First-principles data

formula; symmetry; case; functional; remark; result
hcp Ru (11-24)[1-100] symmetrical tilt grain boundary containing H; -; interstitial, 1.55 solute atoms per nm²; LAK + Landauer transport; "the same calculation in r2SCAN missed its lab check on pure metals' clean boundaries; may not be converged"; "change in specific resistance relative to the clean grain boundary -0.023 fΩ m²; RA product 0.726 fΩ m²; electron reflection coefficient R (mean) 56.2 %; area-normalized Landauer conductance 0.7741 ×10¹⁵ S/m²"
amorphous phase of In-Ga-Zn-O with 5:1:3 cation stoichiometry; -; "In atom (bonded to 4 O; to 5 O without the defect; 1.93 Å from the defect) at an O vacancy (charge 0; the missing O was bonded to 3 In and 1 Zn; nearest metals In at 1.7 Å, In at 1.9 Å, Zn at 2.2 Å, In at 2.7 Å and In at 3.5 Å)"; r²SCAN; "not checked against measurements; a learned potential made the glass; with the core hole its sign may differ"; "initial-state In 1s binding energy relative to the average for indium in the defect-free film 0.62 eV; initial-state In 1s core-level shift (CLS) from the same atom's binding energy in the pristine structure 0.47 eV"
isolated neutral Mg–Ni diatomic system; -; lowest electronic state found, relative to the separate atoms; scalar-relativistic CCSD(T); not checked against measurements; "pair potential V(r) at r = 0.45 Å 903.4 eV; pair potential V(r) at r = 0.5 Å 663.7 eV; pair potential V(r) at r = 0.6 Å 381.3 eV; pair potential V(r) at r = 0.7 Å 232.2 eV; pair potential V(r) at r = 0.8 Å 141.9 eV; pair potential V(r) at r = 0.9 Å 85.59 eV"
adsorbed HCl on the Al-terminated γ-TiAl(110) surface; -; -; rev-vdW-DF2; this method missed its lab check on binding energies; "harmonic free energy of adsorption at 10 Pa and 200 °C 0.70 eV; harmonic free energy of adsorption at 10 Pa and 300 °C 0.89 eV; harmonic free energy of adsorption at 10 Pa and 400 °C 1.08 eV"
antipolar orthorhombic (Pbca) Hf0.5Zr0.5O2 with Fe on 6.25% of the cation sites and compensating vacancies on 1.56% of the O sites; -; stress-free, one quasi-random Hf15Zr15Fe2O63 cell; PBEsol; not checked against measurements; "short lattice constant of the pseudocubic cell 5.001 Å; second-longest pseudocubic lattice parameter 5.062 Å; pseudocubic long-axis length 5.215 Å"
amorphous ternary oxide containing gallium and zinc in a mole ratio of 1 to 5; -; "O atom (bonded to 1 Ga and 3 Zn; 3.22 Å from the defect) at interstitial H (charge +1; as a hydroxyl; nearest metals Zn at 2.4 Å, Zn at 2.5 Å, Zn at 2.5 Å, Zn at 2.6 Å and Zn at 2.6 Å)"; r²SCAN; "such values missed their lab check; a learned potential made the glass; the sign means little, as η is near 1"; "NQCC C_Q for ¹⁷O -2.02 MHz; quadrupolar asymmetry 0.96"
gas-phase reaction SiH3(GeH3) → SiH3 + GeH3; -; -; PBE0-D3(BJ); -; "Si-Ge bond length to the leaving ligand in the reactant 2.370 Å; summed Wiberg-Mayer bond order to the departing ligand 1.00; relaxed force constant of the breaking bond 163 N/m; atoms-in-molecules (AIM) charge on the leaving ligand in the reactant -0.17 e; De to unrelaxed fragments 312 kJ/mol"
W; Im-3m, no. 229; under a constant hydrostatic pressure of 4 GPa, in tension along [100], other stresses relaxed, stress and strain counted from the hydrostatic state; RPBE; not checked against measurements; "theoretical tensile strength, taken at the first true-stress peak 28.5 GPa; engineering tensile strain at peak stress 15 %"
Si(100)-(2×1), with one H on each dimer atom versus methylated amorphous SiO2 (a model of SiOCH), with 2.8 Si-CH3 and 1.4 OH per nm²; -; "initial uptake of bis(ethylcyclopentadienyl)ruthenium after the inhibitor butylphosphonic acid (100 Pa; a layer with a one-molecule gap in each cell wherever it stays, which leaves SiOCH with none), precursor at 10 Pa"; transition-state theory on optB88-vdW//r²SCAN+rVV10 (no better than guessing on published processes); "r2SCAN+rVV10 missed its lab check on sticking probabilities; first steps on ideal surfaces, not a film's selectivity; one patch of a glass that a learned potential made; the limits are for a further step that takes 1 s or no time; the slab may have a lower form; this approach missed its lab check on selectivity; uptake on SiOCH may be too high"; "lower bound for the base-10 logarithm of the ratio of uptake rates on H-passivated Si versus SiOCH at 150 °C -28.8; upper limit of the log10 uptake rate ratio, H-terminated Si vs. SiOCH, at 150 °C -25.1"
gas-phase reaction PH2Ph → PH2 + Ph; -; -; a collision-limit estimate on CCSD(T)//PBE0-D3(BJ); "not checked against measurements; a structure keeps a stray imaginary mode"; "log10 of the upper-bound first-order rate constant (s⁻¹) in the high-pressure limit at 200 °C -19.5; log10 of the upper-bound first-order rate constant (s⁻¹) in the high-pressure limit at 300 °C -13.0; log10 of the upper-bound first-order rate constant (s⁻¹) in the high-pressure limit at 400 °C -8.4"
N2H4* dissociation to 2 NH2* on Rh(111) pre-covered with 4.0 Cl atoms/nm²; -; 1.01 nm² cell; r²SCAN+rVV10//rev-vdW-DF2; "not checked against measurements; the slab's lower magnetic state isn't used"; energy change of the surface reaction, each species adsorbed on its own -1.11 eV
the reaction OSiO* → SiO* + O* on Ni/Si-terminated NiSi(111); -; -; harmonic transition-state theory on rev-vdW-DF2; "this method missed its lab check on barriers; the barrier may be too low, as DFT didn't follow the whole path"; "log10(kf/s⁻¹) at 200 °C 8.4; log10(kf/s⁻¹) at 300 °C 9.1; log10(kf/s⁻¹) at 400 °C 9.7; log10 of the reverse reaction rate per site in s⁻¹ at unit coverages and 300 °C 7.7"
amorphous ternary oxide containing gallium and zinc in a mole ratio of 1 to 1; -; "Zn atom (bonded to 5 O; 3.25 Å from the defect) at an O vacancy holding one H (charge -1; as H on metal; the missing O was bonded to 2 Ga and 2 Zn; nearest metals Zn at 1.9 Å, Ga at 2.1 Å, Ga at 2.1 Å, Zn at 2.2 Å and Zn at 3.2 Å)"; r²SCAN; "not checked against measurements; a learned potential made the glass; metals trap two of the electrons, and in HSE06 such forms are almost never as stable as charge +1; without the cell's charged background, about 0.2 eV higher per unit of positive charge; with the core hole its sign may differ"; "initial-state Zn 1s binding energy relative to the average for zinc in the defect-free film -0.01 eV; initial-state Zn 1s core-level shift (CLS) from the same atom's binding energy in the pristine structure 0.33 eV"
the aqueous cleavage of the Si-H bond of Si(OH)F2-H by F⁻; -; 3 further explicit waters, etchant at 1 mol/L, associative path; ωB97M-V/SMD//B3LYP-D4; this method missed its lab check; "gas-phase electronic contribution to ΔG‡ at 25 °C 169.4 kJ/mol; implicit solvation term in ΔG‡ (25 °C) -70.7 kJ/mol; ΔZPE‡ at 25 °C -8.9 kJ/mol; thermal enthalpy contribution to ΔG‡ at 25 °C -6.5 kJ/mol; entropic contribution (−TΔS‡) to the Gibbs free energy of activation at 25 °C 15.2 kJ/mol"
amorphous phase of In-Ga-Zn-O with 1:3:2 cation stoichiometry; -; "O atom (bonded to 3 Ga; 2.68 Å from the defect) at an O vacancy holding two H (charge 0; as two H on metals; the missing O was bonded to 1 In, 1 Ga and 2 Zn; nearest metals Zn at 1.7 Å, Ga at 1.9 Å, Zn at 2.3 Å, In at 2.4 Å and Zn at 3.5 Å)"; LAK on r²SCAN geometries; "such values missed their lab check; a learned potential made the glass"; NQCC C_Q for ¹⁷O 5.44 MHz
monoclinic HfO2; -; complex formed by an O vacancy defect and H in an interstitial position (Vac(O)–H(i)), charge -2, spin 1/2, on the O site with 4 Hf at a mean 2.20 Å, about C1 symmetry, nucleus: Hf with 6 O at 2.06 to 2.26 Å, 3.38 Å from the atom with the most spin; PBEsol on HSE06 geometries; "hardly checked against measurements for such a metal; the orbital term is left out, and may be large; the isotropic part lacks core polarization"; "¹⁷⁷Hf isotropic hyperfine parameter a_iso 61.9 MHz; b(¹⁷⁷Hf) in A∥ = a + 2b 5.27 MHz"